First-principles data

Al(pentane-2,4-dionato)(CH3) adsorbate on RhAl(110) with mixed Al/Rh termination, acac: acetylacetonate
functional: rev-vdW-DF2
q_ads (Bader): -0.52 e
ΔΦ upon adsorption (1 adsorbate per 1.01 nm²): -0.69 eV
ω_max of the adsorbate (harmonic): 3034 cm⁻¹

bare (100) face of W, one impact of a neutral 15 eV He atom, incidence: normal, impact parameters: 0.70 Å (first-layer W) and 1.64 Å (W, 1.5 Å deep), slab temperature: 0 K, depth origin: topmost host atom, positive downward
functional: r²SCAN molecular dynamics
remark: one trajectory, not a mean
r(projectile–nearest atom) at t = 13.9 fs: 1.65 Å
r(projectile–nearest atom) at t = 16.6 fs: 2.02 Å
r(projectile–nearest atom) at t = 24.4 fs: 1.99 Å
r(projectile–nearest atom) at t = 32 fs: 2.61 Å
r(projectile–nearest atom) at t = 39.5 fs: 2.91 Å
r(projectile–nearest atom) at t = 46.9 fs: 3.84 Å